- orthorhombic MgCa2As2 (space group No. 36), at 600 K: r2SCAN+rVV10 heat-carrier mean free path (median) 12 nm, median group velocity vg of the heat carriers 2.6 km/s, median phonon scattering time for heat-carrying modes 4.3 ps
- LiSr3SbO6 (space group R-3c), holes: r2SCAN with spin–orbit coupling Seebeck coefficient at 900 K and a carrier concentration of 1e+18 cm⁻³ 829 uV/K, Seebeck coefficient at 900 K and a carrier concentration of 1e+19 cm⁻³ 630 uV/K, Seebeck coefficient at 900 K and a carrier concentration of 1e+20 cm⁻³ 432 uV/K, Seebeck coefficient at 900 K and a carrier concentration of 1e+21 cm⁻³ 237 uV/K
- Ca12Al14O33 (space group I-4): DFT-r2SCAN shortest Al–O bond length 1.72 Å, shortest Ca–O bond length 2.13 Å
- orthorhombic RhPtAgO4 (space group No. 74): DFT-r2SCAN constant-volume specific heat (Cv, 298 K) 0.279 J g⁻¹ K⁻¹
- Zr3Ni4Sb2As2 (space group I-42m), holes: r2SCAN with spin–orbit coupling (remark: The undoped crystal's own electrons and holes change the coefficient by 10 μV/K or more up to 10¹⁸ per cm³ at 600 K and up to 10²⁰ at 900 K, and the second set's often at heavier doping and lower temperature too. Those values, of which some even have their sign reversed, hang on the gap, and on giving electrons and holes the same relaxation time. r2SCAN usually makes a gap too narrow. HSE06 gives these bands a gap of 0.75 eV) Seebeck coefficient at 900 K and a carrier concentration of 1e+18 cm⁻³ -145 uV/K, Seebeck coefficient at 900 K and a carrier concentration of 1e+19 cm⁻³ 148 uV/K, Seebeck coefficient at 900 K and a carrier concentration of 1e+20 cm⁻³ 345 uV/K, Seebeck coefficient at 900 K and a carrier concentration of 1e+21 cm⁻³ 167 uV/K
- trigonal CoBa3Sb2O9 (space group No. 164): r2SCAN+U (remark: may be too low, without LO-TO splitting) upper limit of the phonon spectrum 734 cm⁻¹
- CuAu-ordered In0.5Al0.5As, at 300 K: r2SCAN+rVV10 frequency at which the normalised accumulated lattice thermal conductivity reaches 50% 50 cm⁻¹, frequency at which the normalised accumulated lattice thermal conductivity reaches 90% 107 cm⁻¹
- Ca3Ni7B2 (space group R-3m): r2SCAN with spin–orbit coupling (remark: The undoped crystal's own electrons and holes change the coefficient by 10 μV/K or more up to 10²¹ per cm³ at 300 K, up to 10²¹ at 600 K and up to 10²¹ at 900 K, and the second set's often at heavier doping and lower temperature too. Those values, of which some even have their sign reversed, hang on the overlap, and on giving electrons and holes the same relaxation time. r2SCAN can close a real gap. HSE06 gives these bands no gap) conductivity-to-relaxation-time ratio (undoped, a direction, 300 K) 65 ×10¹⁸ per Ω m s, conductivity-to-relaxation-time ratio (undoped, a direction, 600 K) 72 ×10¹⁸ per Ω m s, conductivity-to-relaxation-time ratio (undoped, a direction, 900 K) 80 ×10¹⁸ per Ω m s, σcc/τ at zero doping and T = 300 K 170 ×10¹⁸ per Ω m s, σcc/τ at zero doping and T = 600 K 180 ×10¹⁸ per Ω m s, σcc/τ at zero doping and T = 900 K 190 ×10¹⁸ per Ω m s
- ferroelectric LN (space group No. 161), valence-band holes: HSE06 with spin–orbit coupling Seebeck coefficient at 300 K and a carrier concentration of 1e+18 cm⁻³ 736 uV/K, Seebeck coefficient at 300 K and a carrier concentration of 1e+19 cm⁻³ 538 uV/K, Seebeck coefficient at 300 K and a carrier concentration of 1e+20 cm⁻³ 345 uV/K, Seebeck coefficient at 300 K and a carrier concentration of 1e+21 cm⁻³ 184 uV/K
- C4H4CdN10 (space group Pbcn): r2SCAN+rVV10 u_rms(Cd) along a at 298 K 0.113 Å, r.m.s. amplitude of vibration of cadmium parallel to the b axis at 298 K 0.087 Å, 298 K rms displacement ⟨u_c²⟩^(1/2) of cadmium atoms 0.118 Å, u_rms(C) along a at 298 K 0.116 Å, r.m.s. amplitude of vibration of carbon parallel to the b axis at 298 K 0.101 Å, 298 K rms displacement ⟨u_c²⟩^(1/2) of carbon atoms 0.104 Å
- Ag2Mg2TeO6 (space group C2/m), electrons: HSE06 with spin–orbit coupling highest power factor normalised by the relaxation time at 300 K 3.0 ×10¹⁰ W/(m K² s), highest power factor normalised by the relaxation time at 600 K 8.4 ×10¹⁰ W/(m K² s), highest power factor normalised by the relaxation time at 900 K 15 ×10¹⁰ W/(m K² s)
- orthorhombic potassium copper phosphate (KCuPO4) (space group No. 64): r2SCAN and HSE06 centre of the most intense infrared absorption band 984 cm⁻¹, IR intensity of the most intense mode 840 km/mol, sum of IR intensities 3476 km/mol, frequency of the highest polar LO mode 1206 cm⁻¹
- cubic FeCsO2: r2SCAN+U average volume per atom 19.4 Å^3/atom
- α-rubidium azide, valence-band holes: HSE06 with spin–orbit coupling Seebeck coefficient at 600 K and a carrier concentration of 1e+18 cm⁻³ 745 uV/K, Seebeck coefficient at 600 K and a carrier concentration of 1e+19 cm⁻³ 547 uV/K, Seebeck coefficient at 600 K and a carrier concentration of 1e+20 cm⁻³ 351 uV/K, Seebeck coefficient at 600 K and a carrier concentration of 1e+21 cm⁻³ 170 uV/K
- cubic Pd16S7 (space group No. 217), at 300 K: DFT-r2SCAN cubic anharmonic force as a percentage of the harmonic force at classical thermal displacements 23, percent of heat-carrying phonon scattering due to four-phonon processes 14, percentage of lattice thermal conductivity from wave-like tunnelling 26
- tetragonal RhNiP (space group No. 129): DFT-r2SCAN average volume per atom 11.8 Å^3/atom
- orthorhombic ZnK2Ge2O6 (space group No. 20), at 300 K: DFT-r2SCAN a-axis lattice thermal conductivity 0.82 W/(m·K), κL,b 0.85 W/(m·K), lattice thermal conductivity along the c axis 1.2 W/(m·K)
- tetragonal ordered Mg0.5Zn0.5Te (space group No. 115): r2SCAN and r2SCAN+rVV10 (remark: signs depend on the cell's orientation) lattice-mediated part of the Pockels coefficient r13 0.17 pm/V, lattice-mediated part of the Pockels coefficient r51 -0.12 pm/V
- orthorhombic lanthanum ditelluride (LaTe2) (space group No. 28): PBEsol with spin–orbit coupling λ 0.59, relative contribution of the three lowest phonon branches to λ 45 %, superconducting critical temperature Tc 0.96 K, anisotropic superconducting transition temperature 2.0 K, Tc^McMillan 1.1 K, Allen–Dynes Tc 1.2 K
- MnSbO4 (space group Cmmm), at 600 K: r2SCAN+U median speed of the phonons responsible for heat conduction along the hardest heat-flow direction 2.2 km/s, median lifetime of phonons carrying heat along the worst-conducting direction 7.1 ps
- CaAl2SiO6 (space group Cc), at 600 K: DFT-r2SCAN a-axis lattice thermal conductivity 4.1 W/(m·K), κL,b 4.3 W/(m·K), lattice thermal conductivity along the c axis 4.9 W/(m·K)
- cubic silicon dioxide (SiO2) (space group No. 217): DFT-r2SCAN max. longitudinal piezo coefficient e 0.11 C m⁻², longitudinal piezoelectric d constant maximised over direction 2.8 pC/N, maximum shear piezoelectric charge constant 4.9 pC/N, hydrostatic d coefficient magnitude 0.0 pC/N, maximum longitudinal g coefficient 101 mV m/N, maximum k_t² 1.0 %
- hexagonal Zn2Sc (space group No. 194): DFT-r2SCAN per-axis rms displacement of Sc atoms from equilibrium at 298 K 0.089 Å, per-axis rms displacement of Zn atoms from equilibrium at 298 K 0.087 Å
- monoclinic ThTl3Br7 (space group No. 8), XPS Br 3d signal, reference: BiOBr, in space group 129: DFT-r2SCAN binding energy EB (E_VBM = 0) 66.87 eV, core-level ΔEb 0.57 eV, initial-state contribution to the core-level shift 0.22 eV, relaxation contribution to the binding energy shift 0.35 eV